Relaxed structures from a DFT study of the reaction C7H5O2* + H* → PhCOOH at a full inhibitor layer of benzoic acid (bound by PhCOOH + OH* → C7H5O2* + H2O; 5.0 per nm²) on amorphous HfO2 with 6.7 OH per nm²

They can include metastable forms and reference structures, such as a clean host or a free molecule. Learned potentials proposed many of the starting structures, and made any amorphous part.

A slab (C42H38Hf28O69), relaxed in r2SCAN+rVV10 with the first 49 atoms held:
177
Lattice="11.0452 0 0 -0.3012 10.8186 0 0 0 35" pbc="T T F"
H 3.936 6.808 6
O 4.147 7.473 6.655
H 0.503 1.544 7.021
H 2.618 3.776 7.005
O 1.034 0.885 7.479
O 1.971 3.436 7.627
H 6.892 8.544 7.691
O 1.544 9.102 7.869
O 9.528 8.735 8.066
Hf 3.057 7.979 8.209
H 4.377 10.627 8.22
O 2.018 6.307 8.3
O 4.565 9.685 8.311
O 6.901 8.257 8.61
Hf -0.088 9.996 8.559
O 10.165 4.413 8.75
Hf 2.333 1.742 8.914
O 4.261 1.958 8.916
Hf 1.026 4.792 8.981
H 6.879 6.044 8.958
O 9.872 0.572 9.287
O 6.962 5.309 9.578
O 7.571 2.533 9.751
Hf 8.725 8.243 9.782
O 1.72 0.124 9.932
Hf 5.617 9.168 10.042
O 1.548 3.061 10.13
Hf 8.717 4.309 10.109
O 3.958 7.954 10.117
Hf 5.618 2.347 10.356
O 9.403 6.454 10.389
O 10.53 9.066 10.431
O 5.564 0.263 10.567
Hf 8.797 1.012 10.78
O 7.66 9.826 10.836
O 0.983 5.385 10.872
O 5.046 4.194 10.951
O 6.887 7.56 10.973
O 9.74 2.813 11.216
Hf 6.206 5.764 11.69
O 1.466 8.172 11.661
Hf 0.733 10.249 11.7
Hf -0.152 6.857 11.828
Hf 0.517 3.438 11.92
O 7.726 4.499 11.956
O 4.279 2.079 12.061
O 6.846 1.814 12.203
Hf 3.387 7.977 12.179
O 5.192 9.052 12.168
O 10.015 0.155 12.216
O 1.03 1.488 12.36
O 4.15 6.118 12.384
O 2.857 10.198 12.592
Hf 5.191 0.314 12.674
O 10.335 5.025 12.652
O 9.377 8.108 12.723
Hf 4.026 3.946 12.759
Hf 7.348 8.701 12.774
O 2.079 4.002 13.183
O 6.758 6.875 13.458
Hf 7.491 3.207 13.574
O 5.763 4.301 13.615
O 6.618 10.459 13.612
O 0.481 9.885 13.704
O 0.374 6.919 13.896
Hf 10.771 1.02 13.953
O 8.844 1.691 14.151
O -0.078 3.097 14.232
O 3.021 8.138 14.246
O 4.385 0.455 14.635
O 8.283 4.812 14.612
Hf 10.309 5.159 14.681
Hf 10.118 8.579 14.672
Hf 2.313 10.158 14.664
O 7.955 8.742 14.808
O 3.771 3.189 14.973
O 1.605 1.121 15.06
O 6.63 2.007 15.101
Hf 1.765 3.188 15.136
Hf 7.965 0.224 15.219
H 5.416 5.25 15.154
O 9.634 10.517 15.324
Hf 7.492 6.625 15.374
Hf 1.891 7.025 15.469
O 1.161 5.084 15.582
O 9.531 6.854 15.6
O 5.607 5.858 15.906
O 0.816 8.597 15.896
Hf 4.915 1.929 15.993
O 2.962 9.881 16.693
O 9.911 4.446 16.781
O 3.118 6.494 16.906
O 6.503 0.229 17.012
H 6.485 3.809 17.074
O 7.19 7.936 17.058
O 8.471 1.172 17.221
O 1.423 2.753 17.218
O 5.561 3.544 17.224
O 7.901 5.341 17.249
O 3.847 1.011 17.591
C 9.08 4.975 17.564
C 7.378 0.852 17.748
Hf 4.528 5.452 17.717
C 3.035 10.661 17.676
O 3.143 3.879 18.004
H 1.372 8.614 18.078
H 8.931 9.265 18.146
C 2.11 3.171 18.187
C 6.706 7.759 18.204
H 0.551 5.246 18.407
O 5.68 7.064 18.432
H 10.853 2.016 18.945
C 9.528 5.237 18.962
C 1.633 9.109 19.003
C 2.493 10.207 18.971
C 8.531 9.157 19.148
C 7.104 1.166 19.159
H 8.555 2.744 19.204
C 10.893 5.345 19.227
C 7.376 8.406 19.354
H 5.332 10.45 19.397
C 1.695 2.824 19.562
O 3.536 6.157 19.666
C 7.837 2.176 19.782
C 0.443 2.255 19.791
O 5.274 4.834 19.795
H 7.545 5.345 19.782
C 6.183 0.423 19.887
C 8.606 5.422 19.993
C 3.1 0.068 20.148
H 3.738 0.934 20.099
H 10.039 10.369 20.058
H 0.373 7.898 20.226
C 1.081 8.713 20.208
C 9.156 9.767 20.224
H 3.539 3.463 20.428
C 4.412 5.575 20.363
C 0.289 5.593 20.518
C 2.537 3.114 20.634
C 6.87 8.242 20.643
H 1.352 5.682 20.704
H 5.967 7.664 20.785
C 0.025 2.034 21.095
C 7.642 2.439 21.126
C 6.015 0.668 21.242
H 10.095 1.602 21.279
C 9.052 5.666 21.284
C 1.419 9.365 21.388
C 2.289 10.448 21.36
C 8.657 9.593 21.51
H 8.206 3.232 21.6
C 10.416 5.739 21.551
C 7.517 8.822 21.72
H 5.326 0.059 21.813
C 4.443 5.756 21.835
H 2.879 7.215 21.82
C 6.739 1.677 21.861
C 2.108 2.912 21.935
H 6.029 4.353 22.102
H 8.331 5.805 22.083
C 0.841 2.386 22.165
H 2.842 0.156 22.272
H 0.983 9.038 22.327
H 9.156 10.066 22.349
C 3.567 6.655 22.442
C 5.359 5.04 22.604
H 10.765 5.924 22.561
H 7.123 8.688 22.722
H 2.762 3.16 22.764
H 6.603 1.867 22.92
H 0.494 2.231 23.181
C 3.606 6.832 23.818
C 5.391 5.216 23.98
H 2.93 7.535 24.292
H 6.101 4.66 24.582
C 4.515 6.111 24.588
H 4.543 6.251 25.662

A slab (C35H32Hf28O67), relaxed in r2SCAN+rVV10 with the first 49 atoms held:
162
Lattice="11.0452 0 0 -0.3012 10.8186 0 0 0 35" pbc="T T F"
H 3.936 6.808 6
O 4.147 7.473 6.655
H 0.503 1.544 7.021
H 2.618 3.776 7.005
O 1.034 0.885 7.479
O 1.971 3.436 7.627
H 6.892 8.544 7.691
O 1.544 9.102 7.869
O 9.528 8.735 8.066
Hf 3.057 7.979 8.209
H 4.377 10.627 8.22
O 2.018 6.307 8.3
O 4.565 9.685 8.311
O 6.901 8.257 8.61
Hf -0.088 9.996 8.559
O 10.165 4.413 8.75
Hf 2.333 1.742 8.914
O 4.261 1.958 8.916
Hf 1.026 4.792 8.981
H 6.879 6.044 8.958
O 9.872 0.572 9.287
O 6.962 5.309 9.578
O 7.571 2.533 9.751
Hf 8.725 8.243 9.782
O 1.72 0.124 9.932
Hf 5.617 9.168 10.042
O 1.548 3.061 10.13
Hf 8.717 4.309 10.109
O 3.958 7.954 10.117
Hf 5.618 2.347 10.356
O 9.403 6.454 10.389
O 10.53 9.066 10.431
O 5.564 0.263 10.567
Hf 8.797 1.012 10.78
O 7.66 9.826 10.836
O 0.983 5.385 10.872
O 5.046 4.194 10.951
O 6.887 7.56 10.973
O 9.74 2.813 11.216
Hf 6.206 5.764 11.69
O 1.466 8.172 11.661
Hf 0.733 10.249 11.7
Hf -0.152 6.857 11.828
Hf 0.517 3.438 11.92
O 7.726 4.499 11.956
O 4.279 2.079 12.061
O 6.846 1.814 12.203
Hf 3.387 7.977 12.179
O 5.192 9.052 12.168
O 10.017 0.17 12.217
O 1.045 1.5 12.377
O 4.163 6.126 12.384
O 10.278 5.023 12.583
O 2.839 10.187 12.572
Hf 5.173 0.315 12.687
Hf 4.008 3.942 12.773
O 9.374 8.106 12.755
Hf 7.354 8.72 12.769
O 2.04 4.111 13.202
O 6.781 6.878 13.446
Hf 7.454 3.188 13.598
O 5.77 4.328 13.593
O 6.621 10.453 13.622
O 0.469 9.876 13.716
O 0.376 6.882 13.869
Hf 10.764 1.021 13.962
O 8.834 1.7 14.209
O 10.956 3.107 14.208
O 2.949 8.114 14.223
O 4.353 0.376 14.615
Hf 10.304 5.156 14.554
Hf 10.12 8.575 14.717
Hf 2.317 10.128 14.662
O 3.76 3.072 14.776
O 8.318 4.72 14.785
O 7.923 8.726 14.855
O 1.559 1.136 15.113
O 6.583 2.008 15.109
Hf 1.799 3.201 15.124
H 5.583 5.084 15.146
Hf 7.929 0.241 15.25
Hf 7.501 6.645 15.319
O 9.608 10.508 15.296
Hf 1.863 6.952 15.471
O 9.529 6.79 15.589
O 0.952 5.044 15.662
O 5.804 5.667 15.914
O 0.774 8.517 15.938
Hf 4.848 1.895 16.057
O 3.038 9.596 16.625
O 3.207 6.233 16.682
O 6.315 0.394 17.071
O 2.056 3.102 17.168
O 7.335 7.638 17.175
O 4.942 3.407 17.258
O 8.456 0.647 17.378
O 3.659 0.78 17.52
C 3.135 10.352 17.632
Hf 4.664 5.309 17.684
C 7.291 0.738 17.853
H 0.763 1.233 17.964
O 5.342 7.367 18.124
C 6.54 7.744 18.158
H 2.633 7.78 18.18
C 2.201 3.47 18.379
O 6.866 5.094 18.451
O 2.896 4.442 18.743
H 9.13 8.013 18.802
C 0.858 1.473 19.016
H 5.001 1.687 19.027
C 2.96 9.744 18.974
C 2.686 8.378 19.077
C 7.082 1.207 19.231
C 1.54 2.627 19.404
C 7.094 8.289 19.42
H 9.067 4.674 19.508
C 6.444 5.13 19.639
C 8.477 8.307 19.616
H 9.141 0.909 19.699
C 5.844 1.644 19.698
H 10.613 10.516 19.678
O 5.186 5.223 19.85
C 0.355 0.616 19.981
H 3.509 0.754 20.063
C 8.185 1.221 20.086
C 3.06 10.508 20.136
C 2.537 7.782 20.32
H 5.166 8.601 20.291
H 2.348 6.716 20.379
C 8.747 4.864 20.526
C 6.233 8.644 20.458
C 1.696 2.927 20.758
C 7.397 5.113 20.771
C 8.989 8.638 20.862
C 5.711 2.059 21.014
H 2.254 3.815 21.033
H 10.06 8.597 21.033
C 0.491 0.925 21.33
C 8.045 1.616 21.404
H 4.752 2.426 21.362
H 10.696 4.649 21.387
C 2.931 9.909 21.381
C 2.671 8.546 21.476
C 9.649 4.854 21.578
C 1.156 2.084 21.719
C 6.753 9.022 21.685
C 6.803 2.028 21.873
C 8.128 9 21.893
H 0.097 0.246 22.078
H 8.908 1.619 22.058
C 6.957 5.366 22.068
H 5.905 5.569 22.229
H 3.021 10.514 22.275
H 2.575 8.079 22.45
H 6.084 9.317 22.485
H 1.268 2.319 22.772
H 6.694 2.355 22.901
C 9.208 5.101 22.874
H 8.531 9.261 22.866
C 7.863 5.362 23.118
H 9.916 5.095 23.696
H 7.524 5.567 24.127
